Simulation summary

Experiment gives unstrained SrTiO3 (perovskite, Pm-3m) a band gap of 3.3 eV. HSE06 predicts that cubic SrTiO₃ (Pm3̄m) (+2.4% biaxial strain in (111), no Poisson relaxation) has a theoretical Eg of 3.15 eV.
HSE06 gives CuCoSe₂ (P4̄m2) (remark: not the ground state) a magnetic moment per atom of 0.67 μ_B/atom.
M06-SX gives VRh3 (Pm-3m) (+2.4% biaxial strain in the (111) plane) a density of states within about 0.2 eV of the Fermi energy of 0.319 states/eV per atom and a mean magnitude of the group velocity on the Fermi surface of 8.803 10⁵ m/s.
GFN1-xTB (tight binding) predicts that Si₂CN₄ (Aea2) (-0.5% strain applied along the [010] axis) has a me* of 1.62 m_e.
GGA-PBEsol gives Pt₃Si₄ (C2/m) a lattice parameter a of 6.645 Å, a unit-cell parameter b of 3.851 Å, a lattice parameter c of 8.949 Å, a density of 10.45 g/cm^3, an avg. NN distance rNN of 2.449 Å and a conventional-cell β of 104.6 deg.
r²SCAN predicts that Pt₃AgZn₂ (P4/mmm) has a density of states within about 0.2 eV of the Fermi energy of 0.274 states/eV per atom.
mBJ gives ordered Cd₀.₂Hg₀.₂Zn₀.₆Se (Imm2) ((001) biaxial strain, ε = +1%) a hole effective mass (harmonic mean over directions) of 0.400 m_e.
GGA-PBEsol predicts that Cd₂Zn₄S₅Se (P3m1) has a volume of 21.5 A^3/atom.
SevenNet-0 (machine-learned potential) predicts that Pd₈AgAu (P2/m) has a formation energy from the elements of -0.02 eV atom⁻¹.
SCAN gives HfSnS2Te2 (Imma) a density of states within about 0.4 eV of the Fermi energy of 0.279 states/eV per atom.
HSE06+D3(BJ) predicts that CrIrTe (Cmcm) (at 2 GPa) has a theoretical Eg of 0.00 eV.
LDA predicts that Fe₆GaTl (P4/mmm) (+1.5% biaxial strain in (001), no Poisson relaxation) has a ΔE vs. the undeformed cell of 6.649 meV/atom and an average in-plane normal stress (+ tensile, − compressive) of 5.796 GPa.
vdW-DF2 predicts that CrMn₂Ir₃ (Amm2) (using the CrIr₃Ru₂ cell parameters) (remark: doubtful) has a density of states within about 0.2 eV of the Fermi energy of 1.146 states/eV per atom, a spin polarization near the Fermi level of 1.16 % and a largest local spin magnetic moment μ_spin of 1.356 μ_B.
GGA-PBEsol gives MoSi2-type Cr₂Al (+1% strain applied along the [100] axis) a volume of 12.3 A^3/atom.
r2SCAN+rVV10 predicts that ScBiS₃ (R3c) has a me* of 0.75 m_e.
GGA-PBEsol gives CaAuMg₃ (I4mm) a lowest ω_opt(Γ) (< 0 if imaginary) of 96.49 1/cm.
SG4 gives Pb₅SnSe₆ (P3̄m1) (+3% strain applied along the [0001] axis) a volume of 28.0 A^3/atom.
r²SCAN gives BeHg₃SeTe₃ (Amm2) (external pressure of 3 GPa) an energy at which optical absorption first reaches 10 per micrometre of 1.840 eV, a reflectance (589 nm) of 36.53 %, a n at 589 nm of 3.789, a k (589 nm) of 0.971, a n at 193 nm of 1.889 and a k (193 nm) of 2.078.
MACE-MPA-0 (machine-learned potential) predicts that ordered Hf₁.₅Zr₀.₅SiTe (P3m1) has an incompressibility of 95 GPa.
r²SCAN gives CrAl4 (I4/m) (spins alternating (001) planes) a density of states within about 0.4 eV of the Fermi energy of 0.418 states/eV per atom, a largest local spin magnetic moment μ_spin of 2.908 μ_B and an energy referenced to the state obtained from a ferromagnetic (FM) initial guess of -119.1 meV per Cr atom.
mTASK gives Pb₃CdSSe₃ (Imm2) (+2% [100] uniaxial strain, lateral dimensions fixed) a me* of 0.36 m_e.
SOGGA11 gives paramontroseite VO₂ a density of states within about 0.4 eV of the Fermi energy of 0.583 states/eV per atom, a spin polarization near the Fermi level of 79.01 % and a largest local spin magnetic moment μ_spin of 0.982 μ_B.
HSE06 gives Mg₃Cd₂ZnSe₆ (P3m1) a me* of 0.17 m_e.
TM predicts that ordered Sn₀.₅Ge₀.₄₃₇₅Si₀.₀₆₂₅ (P3m1) has a density of states within about 0.4 eV of the Fermi energy of 0.145 states/eV per atom.
rev-vdW-DF2 gives Al₃PAsSb (P3m1) (remark: doubtful) a me* of 0.14 m_e.
r²SCAN predicts that Pb₃Si₁₃ (R3m) (external pressure of 4 GPa) has a theoretical Eg of 0.00 eV.
SevenNet-0 (machine-learned potential) gives Hf₂Si (P6̄2m) a ΘD (elastic) of 239.9 K.
PBEsol+SOC gives Cs₂MnBr₄ (I4/mmm) (remark: not the ground state) a largest local spin magnetic moment μ_spin of 4.433 μ_B and a max. abs. orbital moment on a single atom of 0.008 μ_B.
LDA predicts that ordered Sr₀.₅Ca₀.₅Bi₂O₄ (Cm) (remark: doubtful: it includes the strain energy of another functional's geometry) has a formation energy from the elements of -1.98 eV atom⁻¹.
PET-OMat-S (machine-learned potential) gives Lu5Cu4Al (P4/mmm) an incompressibility of 75 GPa.
vdW-DF-cx predicts that cristobalite-type GeO₂ (P4₁2₁2) has a me* of 0.47 m_e.
GGA-PBEsol gives Zr₈NiRuGa₂ (P422) a formation energy from the elements of -0.41 eV atom⁻¹.